wurtzite GaN [P63mc], Co on Ga's site, charge +1, spin 5/2, about C3v symmetry, nucleus: Ga with 4 N at 1.94 to 1.96 Å, 5.2 Å from the atom with the most spin; DD-PBE0 on HSE06 geometries (remark: the isotropic part lacks core polarization); isotropic ⁶⁹Ga hyperfine coupling a -1.63 MHz; axial ⁶⁹Ga hyperfine coupling b (A∥ = a + 2b) 0.01 MHz